Computed values

According to r²SCAN molecular dynamics, the recoil ejection of HfBr from the surface of m-HfO₂(-111) (bare, then O exchanged for 2 Br, 0.8/nm²) (E_kick = 20.61 eV away from the surface along its normal, on HfBr as a whole incl. bridging ligands, single run, 6 Hf-O and 1 Br-Hf anchoring bonds, Hf 2.67 Å below the topmost atom, 1.31 nm² cell, 0 K, fragment tracked as kicked atoms with attached ligands, dissociated ones removed) has a total on-site magnetic moment of the departing fragment's atoms at 120.48 fs of 0.00 Bohr magnetons, a total on-site magnetic moment of the departing fragment's atoms at 143.96 fs of 0.00 Bohr magnetons, a total on-site magnetic moment of the departing fragment's atoms at 170.73 fs of 0.00 Bohr magnetons, a total on-site magnetic moment of the departing fragment's atoms at 199.67 fs of 0.00 Bohr magnetons, a total on-site magnetic moment of the departing fragment's atoms at 229.71 fs of 0.00 Bohr magnetons and a total on-site magnetic moment of the departing fragment's atoms at 262.84 fs of 0.00 Bohr magnetons.